compound & case & method & remark & Ga 2p3/2 binding energy (referenced to the vacuum level of the adsorbate-free surface, calibrated to one measured line) [eV] \\
\hline
(010) β-Ga2O3 hydroxylated to 5.8 bridging and 5.8 terminal OH/nm² & surface Ga atom (bonded to 4 O, and to O of the adsorbate; 1.9 Å below the adsorbate-free surface's top heavy atom) beside the adsorbed product of the step OH* + MeOH → OMe* + H2O, adsorbed at an areal density of 0.73/nm² & r2SCAN ΔSCF on r2SCAN+rVV10 geometries & its lab check passed, but had no case like this; its calibration, in a metal, may not carry over; the product may have lower forms & 1122.55 \\
GaAs(110) (clean surface) & surface Ga atom (bonded to 3 As, and to O of the adsorbate; 0.3 Å below the adsorbate-free surface's top heavy atom) beside the adsorbed product of the step MeOH → OMe* + H* (MeOH dissociates at a bond to H), adsorbed at an areal density of 0.74/nm² & PBEsol ΔSCF on r2SCAN+rVV10 geometries & its lab check passed, but had no case like this; its calibration, in a metal, may not carry over; the product may have lower forms & 1121.46 \\
bare In0.5Ga0.5As(110) & surface Ga atom (bonded to 3 As, and to C of the adsorbate; 0.2 Å below the adsorbate-free surface's top heavy atom) beside reacted GaMe3 (split into C2H6Ga (on As) and CH3 (on Ga)), coverage 0.69 per nm² & HSE06 ΔSCF on r2SCAN+rVV10 geometries & its lab check passed, but had no case like this; the alloy is an ordered stand-in; its calibration, in a metal, may not carry over; other products may be lower & 1121.38 \\